[PBEsol ΔSCF on r2SCAN+rVV10 geometries] ZrO2(-111) (monoclinic, clean surface), C atom (bonded to H and 2 C; one of 5 alike) of intact adsorbed aniline, coverage 0.75 per nm² (remark: not checked against measurements): core-level C 1s binding-energy shift relative to C bonded to H and 2 C in gaseous aniline, a mean over 5 such atoms = 0.05 eV
[HSE06 ΔSCF on r2SCAN+rVV10 geometries] TiO2(001) (anatase, hydroxylated, terminal OH at 4.7 nm⁻²), C atom (in C9H21O3Ti; bonded to 3 H and C; one of 6 alike) of the adsorbed product of the step O-H* + Ti(OiPr)4 → O-Ti(OiPr)3* + iPrOH, coverage 0.78 per nm² (remark: not checked against measurements; the real surface's full reconstruction is left out; the product may have lower forms): core-level C 1s binding-energy shift (relative to C bonded to 3 H and C in gaseous Ti(OiPr)4) = -0.39 eV
[r2SCAN ΔSCF on r2SCAN+rVV10 geometries] a-HfO2 (6.7 OH/nm²), C atom (in C6H17HfN2O; bonded to 2 H, N and C; 2.5 Å above the adsorbate-free surface's top heavy atom) of the adsorbed product of the step O-Hf(NEtMe)3* + H2O → O-Hf(NEtMe)2(OH)* + HNEtMe (earlier: Hf(NEtMe)4 binds at O-H and loses NEtMe as HNEtMe), coverage 0.84 per nm² (remark: not checked against measurements; one small patch, and a learned potential made the glass; the product may have lower forms): C 1s core-level shift with respect to C bound to 2 H, N and C in gaseous TEMAH = -1.08 eV, initial-state C 1s binding-energy shift with respect to C bonded to 2 H, N and C in the gas-phase Hf(NEtMe)4 molecule = -0.36 eV, final-state part of the C 1s CLS vs. C bonded to 2 H, N and C in gas-phase TEMAH = -0.72 eV
[PBEsol ΔSCF on r2SCAN+rVV10 geometries] hydroxylated (0001)-oriented α-Al2O3 slab with 5.1 singly coordinated and 5.1 bridging OH groups per nm², C atom (bonded to H and 2 C; one of 5 alike) of intact adsorbed aniline, coverage 0.73 per nm² (remark: not checked against measurements; at best metastable, as a reacted form is lower; a bond of the surface opens): core-level C 1s binding-energy shift relative to C bonded to H and 2 C in gaseous aniline, a mean over 5 such atoms = 1.21 eV
[r2SCAN ΔSCF on r2SCAN+rVV10 geometries] clean TiN(100), C atom (bonded to 2 H and 2 F) of intact adsorbed CH2F2, coverage 0.86 per nm² (remark: not checked against measurements; the hole is probably overscreened in this small cell): work-function-corrected C 1s BE shift (adsorbate-free surface Φ added) relative to C coordinated by 2 H and 2 F in gas-phase CH2F2 = -2.68 eV, final-state (screening) part of the C 1s shift (relative to C bonded to 2 H and 2 F in gaseous CH2F2, after adding the adsorbate-free surface's work function) = -3.44 eV
[HSE06 ΔSCF on r2SCAN+rVV10 geometries] hydroxylated α-cristobalite SiO2(101) (single silanols, 4.9 OH/nm²), C atom (in C4H10AlO3; bonded to 3 H and C) of the adsorbed product of the step O-AlEt2* + O3 → O-AlEt(CH2CH2-OOOH)* (earlier: AlEt3 monomer binds at O-H and loses Et as C2H6), coverage 0.61 per nm² (remark: not checked against measurements; the product may have lower forms): carbon 1s core-electron binding energy shift (ΔCEBE) relative to the C site bonded to 3 H and one C in gaseous Al(C2H5)3 = -0.29 eV
[PBEsol ΔSCF on r2SCAN+rVV10 geometries] surface-hydroxylated bixbyite-structured Y2O3(111) bearing 3.1 bridge-bonded OH per nm², C atom (in C2H5Zn; bonded to 2 H, C and Zn) of the adsorbed product of the step O-H* + ZnEt2 → O-ZnEt* + C2H6, coverage 0.52 per nm² (remark: not checked against measurements; the product may have lower forms): C 1s binding energy shift referenced to C bonded to 2 H, C and Zn in gaseous diethylzinc = -1.42 eV
[HSE06 ΔSCF on r2SCAN+rVV10 geometries] Si(100)-(2×1), with one Cl on each dimer atom, C atom (in C4H12O4Ti; bonded to 3 H and O; one of 4 alike) of reacted Ti(OMe)4 (turned into C4H12ClO4Ti (with Cl from the slab, on Si)), coverage 0.85 per nm² (remark: not checked against measurements; other products may be lower): core-level C 1s binding-energy shift (relative to C bonded to 3 H and O in gaseous Ti(OMe)4) = -0.12 eV
[PBEsol ΔSCF on r2SCAN+rVV10 geometries] clean β-Si3N4(0001) slab, C atom (bonded to 2 H, N and C; one of 6 alike) of intact adsorbed Ta(NtBu)(NEt2)3, coverage 0.67 per nm² (remark: not checked against measurements; the surface is metastable, as it has a lower form): core-level C 1s binding-energy shift (relative to C bonded to 2 H, N and C in gaseous Ta(NtBu)(NEt2)3, a mean over 6 such atoms) = 0.84 eV
[HSE06 ΔSCF on r2SCAN geometries] zinc-blende GaAs (F-43m), As on Ga's site next to C on As's site, charge -1, atom: C with 1 As at 2.05 Å and 3 Ga at 2.05 to 2.08 Å, part of the defect (remark: such values missed their lab check; one k-point can split like atoms by about 0.3 eV): C 1s core-level shift with respect to C_As in the -1 charge state = -0.04 eV
[PBEsol ΔSCF on r2SCAN+rVV10 geometries] clean NiAl(110), C atom (bonded to 3 H and C) of intact adsorbed EtNH2, coverage 1.08 per nm² (remark: not checked against measurements; the hole is probably overscreened in this small cell; a charge-transfer final state, so the main line may lie higher): core-level C 1s binding-energy shift (relative to C bonded to 3 H and C in gaseous EtNH2, after adding the adsorbate-free surface's work function) = 0.34 eV
[r2SCAN ΔSCF on r2SCAN+rVV10 geometries] a-InGaZnO4 (6.9 OH/nm²), C atom (bonded to 2 H and 2 C) of intact adsorbed (3-dimethylaminopropyl)dimethylindium, coverage 0.86 per nm² (remark: not checked against measurements; one small patch, and a learned potential made the glass; the surface is metastable, as it has a lower form; partly dissociated, with a bond stretched by over 18%; a bond of the surface opens): core-level C 1s binding-energy shift (relative to C bonded to 2 H and 2 C in gaseous InMe2(dmp)) = -0.83 eV, initial-state part of the C 1s shift (relative to C bonded to 2 H and 2 C in gaseous InMe2(dmp)) = 0.08 eV, final-state (screening) part of the C 1s shift (relative to C bonded to 2 H and 2 C in gaseous InMe2(dmp)) = -0.91 eV
[r2SCAN ΔSCF on r2SCAN+rVV10 geometries] fluorinated ZnO(10-10) surface of wurtzite, 11.9 F per nm², C atom (bonded to H and 2 C; one of 5 alike) of intact adsorbed aniline, coverage 0.75 per nm² (remark: not checked against measurements; the surface is metastable, as it has a lower form; a bond of the surface opens): core-level C 1s binding-energy shift relative to C bonded to H and 2 C in gaseous aniline, a mean over 5 such atoms = 0.88 eV, initial-state part of the C 1s shift (relative to C bonded to H and 2 C in gaseous aniline, a mean over 5 such atoms) = 1.75 eV, final-state (screening) part of the C 1s shift (relative to C bonded to H and 2 C in gaseous aniline, a mean over 5 such atoms) = -0.87 eV
[r2SCAN ΔSCF on r2SCAN+rVV10 geometries] clean MgO(100), C atom (bonded to 3 H and C; one of 3 alike) of intact adsorbed GaEt3, coverage 0.71 per nm² (remark: not checked against measurements): C 1s core-level shift (CLS) referenced to the C atom with 3 H and one C as neighbors in an isolated GaEt3 molecule = -1.20 eV, initial-state part of the C 1s shift (relative to C bonded to 3 H and C in gaseous GaEt3) = -0.36 eV, ΔE_FS(C 1s) relative to C bonded to 3 H and C in gaseous GaEt3 = -0.84 eV
[RPBE ΔSCF on r2SCAN+rVV10 geometries] clean Mo(110) surface, C atom (in C2H6NSi; bonded to 3 H and N; one of 2 alike) of reacted SiH3(NMe2) (split into C2H6NSi (on Mo) and 3 × H (on Mo)), coverage 0.89 per nm² (remark: not checked against measurements; other products may be lower; the hole is probably overscreened in this small cell; a charge-transfer final state, so the main line may lie higher): core-level C 1s binding-energy shift (relative to C bonded to 3 H and N in gaseous SiH3(NMe2), after adding the adsorbate-free surface's work function) = -1.21 eV
[RPBE ΔSCF on r2SCAN+rVV10 geometries] clean Ta(110) surface, C atom (in C3H7O; bonded to H, O and 2 C) of reacted iPrOH (split into C3H7O (on Ta) and H (on Ta)), coverage 0.81 per nm² (remark: not checked against measurements; other products may be lower): core-level C 1s binding-energy shift (relative to C bonded to H, O and 2 C in gaseous iPrOH, after adding the adsorbate-free surface's work function) = -1.14 eV
[HSE06 ΔSCF] SiO2 on the polar faces of 4H-SiC (model 4), C atom (bonded to 1 C at 1.65 Å and 3 Si at 1.89 to 2.00 Å; 2.1 Å from the defect's centre; 1.3 Å into the 4H-SiC from the interface at the Si face (0001) of 4H-SiC) at a regular C-C bond with added 2 F (charge -2; 0.2 Å into the amorphous SiO2 from the interface at the Si face (0001) of 4H-SiC) in a stack (remark: atoms' shifts narrowly missed their lab check; one small model of the interface; the passivant doesn't stay bonded at the defect): C 1s binding energy shift with respect to the same atom without the defect = -1.18 eV
[PBEsol ΔSCF on r2SCAN+rVV10 geometries] bare W(110), C atom (bonded to 3 H and C) of intact adsorbed RuCpEt(CO)2, coverage 0.88 per nm² (remark: not checked against measurements): core-level C 1s binding-energy shift (relative to C bonded to 3 H and C in gaseous RuCpEt(CO)2, after adding the adsorbate-free surface's work function) = -0.69 eV
[PBEsol ΔSCF on r2SCAN+rVV10 geometries] hydroxyl-covered β-Ga2O3(010) slab with 5.8 terminal and 5.8 bridging OH per nm² of surface, C atom (in C4H10AlO; bonded to H, O and 2 C) of the adsorbed product of the step O-H* + AlMe2(OiPr) → O-AlMe(OiPr)* + CH4, coverage 0.73 per nm² (remark: not checked against measurements; the product may have lower forms): C 1s binding energy shift relative to C bonded to H, O and 2 C in gas-phase AlMe2(OiPr) = -0.58 eV
[PBEsol ΔSCF on r2SCAN+rVV10 geometries] bare C54-phase TiSi2(001), C atom (bonded to O and Co, and to 2 Si and Ti of the surface; one of 4 alike) of intact adsorbed dicobalt hexacarbonyl tert-butylacetylene, coverage 0.64 per nm² (remark: not checked against measurements; the thin slab distorts; the surface is metastable, as it has a lower form; partly dissociated, with a bond stretched by over 18%): core-level C 1s binding-energy shift (relative to C bonded to O and Co in gaseous CCTBA, a mean over 6 such atoms, after adding the adsorbate-free surface's work function) = -4.64 eV
[HSE06 ΔSCF on r2SCAN+rVV10 geometries] clean AlN(10-10), C atom (in C6H18N3Ti; bonded to 3 H and N; C-N 1.47 Å; one of 5 alike) of the adsorbed product of the step Ti(NMe2)4 → Ti(NMe2)3* + NMe2*, coverage 1.08 per nm² (remark: not checked against measurements; the product may have lower forms): carbon 1s core-level binding-energy shift relative to C bonded to 3 H and N in gaseous Ti[N(CH3)2]4, mean of 8 atoms of this kind = -0.01 eV
[PBEsol ΔSCF on r2SCAN+rVV10 geometries] clean Cu(111) surface, C atom (in C2H5; bonded to 2 H and C, and to 3 Cu of the surface) of the adsorbed product of the step ZnEt* → Zn* + Et* (earlier: ZnEt2 dissociates at its bond to Et), coverage 1.14 per nm² (remark: not checked against measurements; the product may have lower forms): C 1s core-level shift vs. C bonded to 3 H and C in gaseous DEZ (adsorbate-free surface work function added) = -1.63 eV
[PBEsol ΔSCF on r2SCAN+rVV10 geometries] Ir(111)-(2×2)-O (θ = 1/4, fcc sites), C atom (bonded to H, 2 C and Ru; one of 7 alike) of intact adsorbed Ru(EtCp)2, coverage 0.98 per nm² (remark: not checked against measurements; partly dissociated, with a bond stretched by over 18%; the hole is probably overscreened in this small cell): core-level C 1s binding-energy shift (relative to C bonded to H, 2 C and Ru in gaseous Ru(EtCp)2, a mean over 7 such atoms, after adding the adsorbate-free surface's work function) = 0.87 eV
[PBEsol ΔSCF on r2SCAN+rVV10 geometries] bare RuAl(110), C atom (bonded to H, C and 2 Co, and to Al of the surface) of intact adsorbed dicobalt hexacarbonyl tert-butylacetylene, coverage 1.00 per nm² (remark: not checked against measurements; partly dissociated, with a bond stretched by over 18%; at best metastable, as a reacted form is lower): core-level C 1s binding-energy shift (relative to C bonded to H, C and 2 Co in gaseous CCTBA, after adding the adsorbate-free surface's work function) = -1.42 eV
[PBEsol ΔSCF on r2SCAN+rVV10 geometries] Ru(0001), with a quarter layer of O in hcp hollows (2×2), C atom (in C14H17Ru; bonded to 2 H and C, and to 2 Ru of the surface) of the adsorbed product of the step Ru(EtCp)2 → C14H17Ru* + H* (Ru(EtCp)2 dissociates at a C-H bond of an ethyl's CH3), coverage 0.99 per nm² (remark: not checked against measurements; the product may have lower forms): core-level C 1s binding-energy shift (relative to C bonded to H, 2 C and Ru in gaseous Ru(EtCp)2, the lower in binding energy of 2 such, after adding the adsorbate-free surface's work function) = -0.92 eV
[PBEsol ΔSCF on r2SCAN+rVV10 geometries] adsorbate-free (100) surface of Si0.5Ge0.5 with p(2×2)-ordered tilted dimers, C atom (in C2H6N; bonded to 3 H and N; one of 2 alike) of reacted Sn(NMe2)4 (split into C6H18N3Sn (on Ge and Si) and C2H6N (on Si)), coverage 0.82 per nm² (remark: not checked against measurements; one random arrangement of the alloy; other products may be lower): C 1s core-level shift relative to C bonded to 3 H and N in gas-phase Sn(NMe2)4 = -0.68 eV
[HSE06 ΔSCF on r2SCAN+rVV10 geometries] hydroxylated hexagonal La2O3(0001), with 10.0 OH per nm², C atom (in C7H11NZr; bonded to H, 2 C and Zr; one of 5 alike) of the adsorbed product of the step O-H* + O-Zr(C5H5)(NMe2)2* → (O)2Zr(C5H5)(NMe2)* + HNMe2 (earlier: ZrCp(NMe2)3 binds at O-H and loses NMe2 as HNMe2), coverage 0.83 per nm² (remark: not checked against measurements; one of several forms of this termination; the surface is metastable, as it has a lower form; the product may have lower forms; a little less sure, as it converged slowly): C 1s ΔBE relative to C bonded to H, 2 C and Zr in gaseous CpZr(NMe2)3 = -1.66 eV
[r2SCAN ΔSCF on r2SCAN+rVV10 geometries] clean Ti(0001) surface, C atom (in C2H5O; bonded to 3 H and C) of reacted EtOH (split into C2H5O (on Ti) and H (on Ti)), coverage 0.84 per nm² (remark: not checked against measurements; other products may be lower): core-level C 1s binding-energy shift (relative to C bonded to 3 H and C in gaseous EtOH, after adding the adsorbate-free surface's work function) = -0.98 eV, initial-state part of the C 1s shift (relative to C bonded to 3 H and C in gaseous EtOH, after adding the adsorbate-free surface's work function) = 1.40 eV, final-state (screening) part of the C 1s shift (relative to C bonded to 3 H and C in gaseous EtOH, after adding the adsorbate-free surface's work function) = -2.38 eV